First-principles data

Within r2SCAN, an O atom (bonded to 1 In and 2 Ga; 3.40 Å from the defect) at an O vacancy holding two H (charge +2; as one H on metal and a hydroxyl; the missing O was bonded to 3 Ga; nearest metals Ga at 1.9 Å, Ga at 1.9 Å, Ga at 3.1 Å, Ga at 3.8 Å and Ga at 3.9 Å) in a-InGaO (In:Ga = 1:5) (remark: such values missed their lab check; a learned potential made the glass) is found to have a ¹⁷O quadrupole coupling constant (C_Q) of 6.49 MHz and an electric field gradient asymmetry parameter of 0.27.

Within RPBE//rev-vdW-DF2, the reaction Si2Cl6* → 2 SiCl3* on Si-terminated NiSi2(111) precovered with 5.2 CO per nm² (1.15 nm² cell) (remark: only an estimate, as no saddle converged; the reactant is unbound in this method, so this means little) is found to have an activation energy (Ea) relative to the adsorbed reactant state of 1.79 eV.

Within HSE06, a Cr-for-La substitution (Cr_La) in hexagonal La₂O₃ (spin state with total moment 2 μB for defect charge +1 and 3 μB for defect charge 0) is found to have a (+1/0) donor level above the valence band of 2.86 eV and a donor ionization energy (+1/0) of 2.38 eV.

The reaction Zr(Me2amd)2* + F* + H(Me2amd)(g) → Zr(Me2amd)3* + HF(g) (Me2amd = N,N'-dimethylacetamidinate) at a top Zr atom (originally bonded to 6 F) on β-ZrF₄(-111) slab (simulation cell with a 1.80 nm² cross-section parallel to the surface) was studied in ωB97M-V//r2SCAN+rVV10 (remark: not checked against measurements), where its reaction energy of the ligand uptake step equals 0.02 eV.

Within HISS, Cu on Si's site in Si2N2O [Cmc21] (net spin 3 μB at charge 0 and 2 μB at charge -1) (remark: a real capture probably passes through an excited state; such barriers missed their lab check, and real ones can be far lower) is found to have a hole capture barrier from Marcus theory (initial charge state -1) of 0.12 eV.

Within r2SCAN on HSE06 geometries, a Rh-for-Si substitution (Rh_Si) in 3C-SiC [F-43m] (3C host, spin-1/2 center in the 0 charge state, symmetry close to C_3v) is found to have a total spin-up minus spin-down population of the C atoms of 0.43 electrons, a total spin-up minus spin-down population of the Rh atoms of 0.25 electrons and a total spin-up minus spin-down population of the Si atoms of 0.32 electrons.

the process HF + Ge(GeH₃)₂(OGeH₃)₂ → GeF(GeH₃)(OGeH₃)₂ + GeH₄ in the aqueous phase (1 M in pure H2O, no dissociation, no explicit solvent waters) was studied in LC-ωPBE-D3(BJ)/SMD//B3LYP-D4 (remark: checked against only a few measurements; the continuum hydrates HF too weakly), where its ΔG_rxn at 25 °C equals -52.1 kJ mol⁻¹.

Within PBEsol, the band of the Si-O stretch of OH bonded to Si (mixed with the bend of OH bonded to Si; motion of the slab's own bonds; the higher in wavenumber of 2 such; 5 modes per cell) at the reacting site before the step B-O-H* + HfCl4 → B-O-HfCl3* + HCl (earlier: BCl3 binds at O-H and loses Cl as HCl, then H2O replaces the grafted group's Cl with OH, releasing HCl (twice)) on (101) surface of α-cristobalite SiO₂ with 4.9 Q³ silanols/nm² (cell covering 1.6 square nanometres) (remark: not checked against measurements; rough, from few k-points) is found to have an in-plane infrared intensity Ix + Iy per cell of 440 km/mol.

Within DD-r2SCAN, a Sc vacancy (V_Sc) in bixbyite Sc₂O₃ (on Sc bonded to 6 O at 2.12 Å on average, magnetization 1 μB per cell at charge 0 and 0 μB per cell at charge -1) (remark: one charge is never the lowest (negative U)) is found to have a ΔQ (0/-1) of 2.17 amu^½ Å and a maximum atomic displacement between charge states 0 and -1 of 0.12 Å.

Within r2SCAN, Sb on Ta's site in amorphous Cu50Ta50 (mean over sites) (remark: not checked against measurements; a learned potential made the glass; only 2 sites gave a value) is found to have an E_sub (vs. bulk Sb and bulk Ta) of 0.13 eV.

Within HSE06 on r2SCAN geometries, an O atom (bonded to 1 In and 2 Ga; 3.65 Å from the defect) at an O vacancy holding one H (charge -1; as H on metal; the missing O was bonded to 4 In; nearest metals In at 2.0 Å, In at 2.1 Å, In at 2.3 Å, In at 2.4 Å and In at 3.8 Å) in a-InGaO (In:Ga = 1:1) (remark: such values missed their lab check; a learned potential made the glass; it may ionize in a larger cell; metals trap two of the electrons, and in HSE06 such forms are almost never as stable as charge +1) is found to have a ¹⁷O quadrupole coupling constant (C_Q) of 3.73 MHz.

Within r2SCAN, an O atom (bonded to 2 In and 1 Zn; 2.76 Å from the defect) at interstitial H (charge +1; as a hydroxyl; nearest metals Zn at 2.5 Å, Ga at 2.6 Å, In at 2.6 Å, In at 2.7 Å and In at 2.7 Å) in amorphous 2:3:1 indium-gallium-zinc oxide (remark: such values missed their lab check; a learned potential made the glass) is found to have a ¹⁷O quadrupole coupling constant (C_Q) of 5.32 MHz and an electric field gradient asymmetry parameter of 0.48.

An O atom (bonded to 2 In and 1 Ga; 3.38 Å from the defect) at an O vacancy (charge +2; the missing O was bonded to 2 In and 2 Ga; nearest metals In at 2.0 Å, Ga at 2.3 Å, Ga at 2.4 Å, In at 2.5 Å and In at 3.5 Å) in amorphous In-Ga oxide (In:Ga = 1:2) was studied in HSE06 on r2SCAN geometries (remark: such values missed their lab check; a learned potential made the glass; the sign means little, as η is near 1), where its ¹⁷O quadrupole coupling constant (C_Q) equals -2.97 MHz.

The etch step HBr(g) → Br (on 1 Ti) + H (on 1 O), with the surface's Ti-F formed (HBr splitting its H-Br bond, starting over Ti and O) on fluorinated anatase TiO2(001), with 4.7 terminal F per nm² (1.28 nm² cell) was studied in ωB97M-V//r2SCAN+rVV10 (remark: not checked against measurements; a higher saddle may lie on the way; the saddle covers only a later part of the step), where its activation energy from the adsorbed state equals 0.38 eV, its transition-state energy vs. reactants at infinite separation equals 0.06 eV and its largest cumulative energy rise between any state and a later one on the reaction pathway equals 0.38 eV.

Within r2SCAN molecular dynamics, the recoil ejection of GaBr from the surface of a-InGaZnO₄ with OH (reconstructed), OH → Br at 5.2 nm⁻² (kick along the outward normal to the group GaBr as a whole with ligands that it shared with its neighbours, which has 4 Ga-O and 1 Br-In bonds to the surface and whose Ga lies 2.33 Å below the highest atom, 1.16 nm² cell at 0 K, one trajectory after a recoil of 16.91 eV) (remark: a learned potential made the glass) is found to have a polar angle of the GaBrO flight direction upon escape from the surface of 9 deg, an in-plane COM kinetic energy of the outgoing GaBrO as it escapes the surface of 0.02 eV, an E_kin (rot. + vib.) of the outgoing GaBrO as it escapes the surface of 1.36 eV, a substrate kinetic energy as GaBrO escapes from the surface of 3.70 eV and a greatest atomic displacement in the substrate at the instant the recoiling GaBrO escapes of 1.98 Å.

the reaction Ru(EtCp)(dmpd)* → Ru(CH3C(CH)CHC(CH2)CH3)(EtCp)* + H* on Ru(10-15) precovered with 5.9 NH per nm² (1.69 nm² cell, dmpd: 2,4-dimethylpentadienyl) was studied in harmonic transition-state theory on RPBE//rev-vdW-DF2 (remark: the layer rearranges into a higher form than its reference, and a lower one may exist; the search may have missed a lower arrangement of the layer; may be too fast, as any rise to the separated fragments isn't counted), where its log10 of the unblocked reaction probability per gas-surface encounter at 300 °C (no blocking by the layer) equals -11.9.

Within RPBE, one Co adatom at the A step of Zr(0001), the step with a square microfacet (remark: the same calculation in r2SCAN+rVV10 missed its lab check on metal adatoms; functionals disagree on its spin; the slab's magnetism may be an artefact) is found to have an energy change on adsorbing a free atom at the step's foot (negative if bound) of -4.894 eV.

A C-for-O substitution complexed with a N-for-O substitution (C_O–N_O) in baddeleyite (ZrO₂) (charge +2, at a 3-fold site of O, C1 symmetry, local vibrational mode: the only one, mainly a stretch of N-C) was studied in r2SCAN (remark: its lab check passed, but had no case like this), where its Δω_harm (¹⁴N → ¹⁵N at the defect N) equals -26.6 1/cm and its ¹²C→¹³C isotope shift of the harmonic frequency for the defect's C atom equals -36.8 1/cm.

the reaction PtF5* → PtF4* + F* on Pt(111) was studied in optB88-vdW//rev-vdW-DF2 (remark: this method puts whole depositions too far uphill), where its surface reaction energy ΔE, each adsorbate in its own cell equals -0.47 eV.

Within r2SCAN, a Zn atom (bonded to 4 O; 2.31 Å from the defect) at an O vacancy holding two H (charge 0; as two H on metals; the missing O was bonded to 3 In; nearest metals In at 2.1 Å, In at 2.2 Å, In at 2.2 Å, In at 3.0 Å and In at 3.4 Å) in amorphous In-Ga-Zn oxide (In:Ga:Zn = 4:1:1) (remark: not checked against measurements; a learned potential made the glass; with the core hole its sign may differ) is found to have an initial-state Zn 1s core-level shift (CLS) from the mean Zn binding energy in the defect-free film of 0.22 eV and a ΔEB(Zn 1s, initial state) with respect to the same site in the defect-free cell of 0.09 eV.

A K-for-In substitution (K_In) in zinc-blende InP [F-43m] (q = -2, K relaxed off-site, no electron–phonon scattering, defect density 1e20 cm⁻³) was studied in PBEsol (partly with r2SCAN force constants) + T-matrix and Boltzmann transport (remark: the same calculation in r2SCAN missed its lab check on dopants that give free carriers), where its mean phonon-defect scattering rate at 0.5 THz (mass perturbation only) equals 0.025 ns⁻¹, its mean phonon-defect scattering rate at 1 THz (mass perturbation only) equals 0.49 ns⁻¹, its mean phonon-defect scattering rate at 1.5 THz (mass perturbation only) equals 3.9 ns⁻¹, its mean phonon-defect scattering rate at 2 THz (mass perturbation only) equals 24 ns⁻¹ and its mean phonon-defect scattering rate at 3 THz (mass perturbation only) equals 75 ns⁻¹.

A surface N atom (bonded to 4 Ta, and to B of the adsorbate; 0.3 Å above the adsorbate-free surface's top heavy atom) beside intact adsorbed BF3 on bare cubic TaN(100), distorted (coverage 0.65 per nm²) was studied in PBEsol ΔSCF on r2SCAN+rVV10 geometries (remark: its lab check passed, but had no case like this; the thin slab distorts; the surface is metastable, as it has a lower form; the slab is probably too thin, so it may be 0.4 eV off), where its BE(N 1s) relative to the Fermi edge with single-line experimental calibration equals 398.02 eV and its ΔBE(N 1s) vs. the substrate peak equals -0.61 eV.

A N-for-O substitution complexed with an Al vacancy (N_O–V_Al) in theta-Al₂O₃ (charge -2, spin 1, on the Al site with 4 O at a mean 1.77 Å and the O site with 3 Al at a mean 1.83 Å, about Cs symmetry, nucleus: Al with 6 O at 1.81 to 2.08 Å, part of the defect, 6.33 Å from the atom with the most spin) was studied in r2SCAN on HSE06 geometries (remark: the isotropic part lacks core polarization), where its ²⁷Al isotropic hyperfine coupling constant equals 0.00 MHz and its b(²⁷Al) = (A∥ − A_iso)/2 equals 0.07 MHz.

gaseous TiCl3(dmp) (name: trichloro(3-dimethylaminopropyl)titanium) was studied in G0W0@ωB97X-D3(BJ)//ωB97X-D3(BJ) (remark: not checked against measurements), where its negative of the energy of occupied level 13 relative to vacuum, counted from the highest, degenerate levels grouped equals 15.0 eV, its negative of the energy of occupied level 14 relative to vacuum, counted from the highest, degenerate levels grouped equals 15.9 eV, its negative of the energy of occupied level 15 relative to vacuum, counted from the highest, degenerate levels grouped equals 16.4 eV, its negative of the energy of occupied level 16 relative to vacuum, counted from the highest, degenerate levels grouped equals 17.4 eV, its negative of the energy of occupied level 17 relative to vacuum, counted from the highest, degenerate levels grouped equals 19.5 eV and its negative of the energy of occupied level 18 relative to vacuum, counted from the highest, degenerate levels grouped equals 21.0 eV.